{"formula": "HfTi2C4", "sg": "Immm", "xc": "BLYP", "density of states within about 0.2 eV of the Fermi energy [states/eV per atom]": 0.293}
{"formula": "XA-type Fe2CoSi", "case": "under biaxial strain of +2% in the (001) plane", "xc": "PBEsol", "density of states within about 0.2 eV of the Fermi energy [states/eV per atom]": 0.409, "mean Fermi velocity ⟨vF⟩ [10⁵ m/s]": 4.032, "spin polarisation near the Fermi level [%]": 34.04, "largest atomic spin magnetic moment [Bohr magnetons]": 2.595, "E_MAE (easy axis > 0) [meV atom⁻¹]": -0.013, "magnetocrystalline anisotropy energy density (positive for an easy axis) [MJ/m³]": -0.197}
{"formula": "Nb2SnS6", "sg": "C2/m", "xc": "HSE12s+SOC", "density of states within about 0.2 eV of the Fermi energy [states/eV per atom]": 0.352}
{"formula": "ZrTe2", "sg": "R-3m", "xc": "rSCAN", "density of states within about 0.2 eV of the Fermi energy [states/eV per atom]": 0.230}
{"formula": "Sn2TiTe2Se4", "sg": "C2/m", "case": "-2% biaxial strain in the (001) plane", "xc": "SG4", "density of states within about 0.2 eV of the Fermi energy [states/eV per atom]": 0.584}
{"formula": "Ti4FeAl5", "sg": "P4/mmm", "case": "on the lattice of Mn4FeAl5", "xc": "LDA", "density of states within about 0.2 eV of the Fermi energy [states/eV per atom]": 0.834}
{"formula": "Fe2Co", "sg": "P-3m1", "xc": "PBEsol", "density of states within about 0.2 eV of the Fermi energy [states/eV per atom]": 0.710, "mean Fermi velocity ⟨vF⟩ [10⁵ m/s]": 3.877, "spin polarisation near the Fermi level [%]": -44.29, "largest atomic spin magnetic moment [Bohr magnetons]": 2.500, "E_MAE (easy axis > 0) [meV atom⁻¹]": 0.075, "magnetocrystalline anisotropy energy density (positive for an easy axis) [MJ/m³]": 1.094}
{"formula": "NbNi2", "sg": "Fd-3m", "case": "under biaxial strain of +0.8% in the (001) plane", "xc": "r2SCAN", "density of states within about 0.2 eV of the Fermi energy [states/eV per atom]": 1.662, "strain-induced change in total energy [meV atom⁻¹]": 1.330, "direction-averaged in-plane stress σip (positive for tension) [GPa]": 2.367}
{"formula": "CaAs", "sg": "P63/mmc", "case": "B4-type starting model", "xc": "r2SCAN+D3(BJ)", "density of states within about 0.2 eV of the Fermi energy [states/eV per atom]": 1.512, "mean Fermi velocity ⟨vF⟩ [10⁵ m/s]": 2.069}
{"formula": "Hf2WSe3Te3", "sg": "P3m1", "xc": "rev-vdW-DF2", "density of states within about 0.2 eV of the Fermi energy [states/eV per atom]": 0.272}
{"formula": "Ti4TaCrSi4", "sg": "P3m1", "xc": "HSE06", "density of states within about 0.2 eV of the Fermi energy [states/eV per atom]": 0.229, "spin polarisation near the Fermi level [%]": 26.93, "largest atomic spin magnetic moment [Bohr magnetons]": 3.469}
{"formula": "Zn3CuO4", "sg": "P-43m", "xc": "mBEEF", "remark": "doubtful: the average over energy may be far from the value at the Fermi level itself, and can even change the other way", "density of states within about 0.2 eV of the Fermi energy [states/eV per atom]": 0.613}